formula, case, method, remark, result
"initially bare tetragonal SrTiO3(001), TiO2-ended, after adsorbing 7.4 HCl per nm²", "removal of one surface atom as SrCl2(g), 1.21 nm² cell", HSE06//r²SCAN+rVV10, "not checked against measurements; a rebuilt layer, which a real surface needn't reach; an upper bound", "energy of removal at the most favourable site found, using surface ligands where any are needed 3.01 eV"
Au at the Σ13 (431)[-111] symmetric tilt grain boundary in bcc Mo, one solute atom per 1.01 nm², RPBE, the same calculation in r2SCAN missed its lab check, "E_seg at the most favorable segregation site, relative to a substitutional site in bulk Mo (negative if bound) -0.71 eV"
CHCHCHCHCCH(a) → CHCCHCHCCH(a) + H(a) on the W(110) facet, -, harmonic transition-state theory on RPBE//rev-vdW-DF2, -, "log10(k_f/s⁻¹) at 200 °C 8.2; log10(k_f/s⁻¹) at 300 °C 9.1; log10(k_f/s⁻¹) at 400 °C 9.8; log10(k_rev/s⁻¹) at 300 °C, per site at unit coverages -2.5"
aqueous acid attack by H3O⁺ on cluster-modeled SiO2 (Si(OSiH3)F2-OSiH3) with hydrolytic Si-O bond rupture, "no added explicit waters, c(etchant) = 1 mol dm⁻³, via an associative pathway", r²SCAN-D4/SMD//B3LYP-D4, this method missed its lab check; with so few waters the barrier may be far off, Gibbs free energy of activation ΔG‡ at 25 °C for the greatest climb from the reactants or any previously reached minimum 105.9 kJ mol⁻¹; decadic logarithm of the Eyring–Polanyi rate per bond in s⁻¹ at 25 °C with etchant at 1 mol dm⁻³ -5.8
a regular Si-Ge bond near the interface of SiO2 on Ge(001), "0.2 Å into the amorphous SiO2 from interface 2, total charge 0, reaction: Si-Ge + H2O → Si-OH + H-Ge", r²SCAN+rVV10, one path at one site in one model; not checked against measurements, forward barrier height 0.95 eV; E_TS − E_FS 1.00 eV; reaction energy -0.05 eV
HfF4(-111), "reaction Hf* + 4 F* + 2 CH3OH(g) → Hf vacancy + HfF2(OCH3)2(g) + 2 HF(g) at a top Hf atom (originally bonded to 6 F), 1.78 nm² cell", r²SCAN+rVV10, this method missed its lab check on which materials etch, overall ΔE per removed atom 3.77 eV
"elementary step CHNH* → CNH* + H* on the Al/Cu-terminated η2-CuAl(001) surface, with cell axes ordered b < c < a", -, harmonic transition-state theory on r²SCAN+rVV10//rev-vdW-DF2, the same calculation in rev-vdW-DF2 missed its lab check on barriers, "log10(k_f/s⁻¹) at 200 °C -3.5; log10(k_f/s⁻¹) at 300 °C -0.6; log10(k_f/s⁻¹) at 400 °C 1.5; log10(k_rev/s⁻¹) at 300 °C, per site at unit coverages 9.5"
a free-standing (001) film of 2 cation layers cut from monoclinic (P21/c) Hf0.5Zr0.5O2, "Hf and Zr in alternate planes, with 2 × (O replaced by 2 F) on each face per 27 Å² cell", PBEsol on r²SCAN+rVV10 geometries, not checked against measurements, magnitude of the vacuum potential step across the slab 0.07 eV